First-principles data

Crystal; System; Theory; Remark; Shortest pseudocubic lattice parameter [Å]; b_pc (a_pc ≤ b_pc ≤ c_pc) [Å]; Pseudocubic long-axis length [Å]
Pbca ZrO₂ doped with 6.25% Sn on the cation sublattice plus 1.56% uncompensated vacancies on the O sublattice; relaxed lattice parameters and positions (zero stress), one Zr₃₀Sn₂O₆₃ SQS, no configurational averaging; LDA; not checked against measurements; 4.977; 5.043; 5.216
polar orthorhombic (Pca21) Hf0.5Zr0.5O2 with Ce on 6.25% of the cation sites; clamped to the polar phase's (001) plane at -3% biaxial strain, in its own lowest orientation, one quasi-random Hf15Zr15Ce2O64 cell; r2SCAN; not checked against measurements; 4.926; 5.127; 5.344
antipolar o-ZrO₂ (Pbca) containing 6.25% La and 3.12% Ti on a cation basis plus compensating V_O on 1.56% of the O sublattice; relaxed lattice parameters and positions (zero stress), one Zr₂₉La₂TiO₆₃ SQS, no configurational averaging; r2SCAN; not checked against measurements; 5.069; 5.137; 5.287
m-ZrO₂ (space group P21/c) with substitutional Al at 6.25% and Si at 3.12% of cation sites plus charge-compensating vacancies at 1.56% of O sites; relaxed lattice parameters and positions (zero stress), one Zr₂₉Al₂SiO₆₃ SQS, no configurational averaging; LDA; not checked against measurements; 5.076; 5.091; 5.283
Ti-substituted Pbca HfO₂ (antipolar orthorhombic), Ti/(all cations) = 37.5%; relaxed lattice parameters and positions (zero stress), one Hf₂₀Ti₁₂O₆₄ SQS, no configurational averaging; r²SCAN+rVV10; not checked against measurements; 4.873; 4.956; 5.123
tetragonal (P42/nmc) Hf₀.₅Zr₀.₅O₂ doped with 6.25 at.% Si (cation basis); polar-phase (001) in-plane lattice, ε_∥ = -3%, this phase in its lowest-energy epitaxial orientation, single quasirandom Hf₁₅Zr₁₅Si₂O₆₄ supercell; PBEsol; "not checked against measurements; the tetragonal cell is distorted, and is tetragonal only on average"; 4.867; 5.124; 5.257
antipolar orthorhombic (Pbca) HfO2 with Ti on 6.25% of the cation sites; clamped to the polar phase's (111) plane at +3% biaxial strain, in its own lowest orientation, one quasi-random Hf30Ti2O64 cell; PBEsol; not checked against measurements; 5.048; 5.089; 5.272
tetragonal (P42/nmc) Hf₀.₅Zr₀.₅O₂ doped with 3.12 at.% Ti (cation basis); relaxed lattice parameters and positions (zero stress), one Zr₁₆Hf₁₅TiO₆₄ SQS, no configurational averaging; PBEsol; not checked against measurements; 5.052; 5.054; 5.172
HfO₂ with the monoclinic P21/c structure, Sr acceptors on 3.12% of the cation sublattice, O-site vacancies (1.56%) providing charge compensation; polar-phase (001) in-plane lattice, ε_∥ = -1%, this phase in its lowest-energy epitaxial orientation, single quasirandom Hf₃₁SrO₆₃ supercell; r2SCAN; not checked against measurements; 4.985; 5.207; 5.331
non-polar orthorhombic (Pbcn) HfO2 with Mg on 3.12% of the cation sites and compensating vacancies on 1.56% of the O sites; clamped to the polar phase's (001) plane at 0% biaxial strain, in its own lowest orientation, one quasi-random Hf31MgO63 cell; r2SCAN; not checked against measurements; 5.028; 5.239; 5.629
Si-substituted Pbca ZrO₂ (antipolar orthorhombic), Si/(all cations) = 6.25%; polar-phase (111) in-plane lattice, ε_∥ = +3%, this phase in its lowest-energy epitaxial orientation, single quasirandom Zr₃₀Si₂O₆₄ supercell; LDA; not checked against measurements; 5.060; 5.077; 5.238
antipolar orthorhombic Pbca HfO₂; epitaxially strained to the (111) plane of the polar phase at +2% biaxial strain, in its own lowest-energy orientation; LDA; not checked against measurements; 5.004; 5.037; 5.220
monoclinic (P21/c) ZrO2 with Mg on 3.12% of the cation sites and W on 3.12% of the cation sites; stress-free, one quasi-random Zr30MgWO64 cell; HSE06; not checked against measurements; 5.141; 5.182; 5.320
co-substituted orthorhombic HfO₂ (space group Pbcn, No. 60) with 3.12% Gd occupancy of the cation sites and 1.56% F occupancy of the anion sites; relaxed lattice parameters and positions (zero stress), one Hf₃₁GdO₆₃F SQS, no configurational averaging; PBEsol; not checked against measurements; 4.926; 5.208; 5.717
ZrO₂ with the monoclinic P21/c structure, Lu acceptors on 12.5% of the cation sublattice, O-site vacancies (3.12%) providing charge compensation; relaxed lattice parameters and positions (zero stress), one Zr₂₈Lu₄O₆₂ SQS, no configurational averaging; LDA; not checked against measurements; 5.121; 5.190; 5.248
antipolar orthorhombic (Pbca) ZrO2 with La on 3.12% of the cation sites, Gd on 3.12% of the cation sites and compensating vacancies on 1.56% of the O sites; stress-free, one quasi-random Zr30LaGdO63 cell; r²SCAN+rVV10; not checked against measurements; 5.052; 5.120; 5.282
monoclinic (P21/c) Hf0.5Zr0.5O2 with Sn on 12.5% of the cation sites; stress-free, one quasi-random Hf14Zr14Sn4O64 cell; HSE06; not checked against measurements; 5.136; 5.157; 5.339
antipolar orthorhombic (Pbca) HfO2 with Y on 12.5% of the cation sites and compensating vacancies on 3.12% of the O sites, with the dopants filling adjacent cation planes in turn, normal to the polar phase's a axis; Hf₂₈Y₄O₆₂ supercell, zero stress; PBEsol; -; 5.051; 5.090; 5.230
tetragonal (P42/nmc) HfO2 with Yb on 18.8% of the cation sites and compensating vacancies on 4.69% of the O sites; stress-free, one quasi-random Hf26Yb6O61 cell; r2SCAN; "not checked against measurements; the tetragonal cell is distorted, and is tetragonal only on average; nearer to cubic than to tetragonal"; 5.116; 5.117; 5.121
(La, Ta) co-doped monoclinic HfO₂ (P21/c) with 6.25% La and 6.25% Ta on the cation sites; polar-phase (001) in-plane lattice, ε_∥ = 0%, this phase in its lowest-energy epitaxial orientation, single quasirandom Hf₂₈La₂Ta₂O₆₄ supercell; PBEsol; not checked against measurements; 5.057; 5.251; 5.284
Pb-substituted Pbca ZrO₂ (antipolar orthorhombic), Pb/(all cations) = 6.25%, compensating O vacancy site fraction = 3.12%; relaxed lattice parameters and positions (zero stress), one Zr₃₀Pb₂O₆₂ SQS, no configurational averaging; r2SCAN; not checked against measurements; 5.033; 5.141; 5.298
antipolar orthorhombic (Pbca) ZrO2 with Ta on 3.12% of the cation sites and N on 1.56% of the anion sites; stress-free, one quasi-random Zr31TaO63N cell; PBEsol; not checked against measurements; 5.018; 5.070; 5.243
Ga-substituted Pbca Hf₀.₅Zr₀.₅O₂ (antipolar orthorhombic), Ga/(all cations) = 6.25%, compensating O vacancy site fraction = 1.56%; polar-phase (111) in-plane lattice, ε_∥ = -1%, this phase in its lowest-energy epitaxial orientation, single quasirandom Hf₁₅Zr₁₅Ga₂O₆₃ supercell; r²SCAN+rVV10; not checked against measurements; 4.986; 5.043; 5.205
ZrO₂ in the monoclinic P21/c phase, La substituting on 3.12% of cation sites and F on 1.56% of anion sites; relaxed lattice parameters and positions (zero stress), one Zr₃₁LaO₆₃F SQS, no configurational averaging; PBEsol; not checked against measurements; 5.157; 5.226; 5.314
antipolar orthorhombic Pbca Hf₀.₅Zr₀.₅O₂; polar-phase (111) in-plane lattice, ε_∥ = -3%, this phase in its lowest-energy epitaxial orientation, single quasirandom Hf₁₆Zr₁₆O₆₄ supercell; PBEsol; not checked against measurements; 4.961; 5.007; 5.173
La-doped tetragonal (P42/nmc) ZrO₂ with La on 6.25% of cation sites and compensating vacancies on 1.56% of O sites; polar-phase (111) in-plane lattice, ε_∥ = +1%, this phase in its lowest-energy epitaxial orientation, single quasirandom Zr₃₀La₂O₆₃ supercell; r2SCAN; "not checked against measurements; the tetragonal cell is distorted, and is tetragonal only on average"; 5.147; 5.160; 5.278
Y+Nb co-substituted ZrO₂ with the tetragonal P42/nmc structure (cation-site fractions: 6.25% Y, 6.25% Nb); relaxed lattice parameters and positions (zero stress), one Zr₂₈Y₂Nb₂O₆₄ SQS, no configurational averaging; LDA; not checked against measurements; 5.036; 5.062; 5.101
tetragonal (P42/nmc) Hf₀.₅Zr₀.₅O₂ doped with 25 at.% Ce (cation basis); relaxed lattice parameters and positions (zero stress), one Hf₁₂Zr₁₂Ce₈O₆₄ SQS, no configurational averaging; r2SCAN; the tetragonal cell has distorted in this method; 5.179; 5.180; 5.304
Si-substituted HfO₂ (monoclinic, P21/c) with a Si cation fraction of 6.25%; relaxed lattice parameters and positions (zero stress), one Hf₃₀Si₂O₆₄ SQS, no configurational averaging; LDA; not checked against measurements; 5.053; 5.067; 5.260
Hf₀.₅Zr₀.₅O₂ with the monoclinic P21/c structure, Ba acceptors on 3.12% of the cation sublattice, O-site vacancies (1.56%) providing charge compensation; polar-phase (001) in-plane lattice, ε_∥ = +1%, this phase in its lowest-energy epitaxial orientation, single quasirandom Zr₁₆Hf₁₅BaO₆₃ supercell; r2SCAN; not checked against measurements; 5.105; 5.267; 5.341
m-Hf₀.₅Zr₀.₅O₂ (space group P21/c) with substitutional Y at 6.25% and Ge at 3.12% of cation sites plus charge-compensating vacancies at 1.56% of O sites; relaxed lattice parameters and positions (zero stress), one Zr₁₅Hf₁₄Y₂GeO₆₃ SQS, no configurational averaging; PBEsol; not checked against measurements; 5.143; 5.199; 5.300
Sr-doped tetragonal (P42/nmc) HfO₂ with Sr on 9.38% of cation sites and compensating vacancies on 4.69% of O sites; relaxed lattice parameters and positions (zero stress), one Hf₂₉Sr₃O₆₁ SQS, no configurational averaging; r2SCAN; "not checked against measurements; the tetragonal cell is distorted, and is tetragonal only on average"; 5.120; 5.132; 5.173